First-principles data

Compound  Space group  Functional  Result  measured
orthorhombic Fe₂O₃  Pnnm, #58  HSE  formation energy -1.68 eV/atom  Fe2O3 (R-3c): formation enthalpy -197.5 kcal/mol
tetragonal Nb₁₂N₁₃  I4̄m2, #119  r²SCAN  shear modulus 216 GPa; Young's modulus 532 GPa  -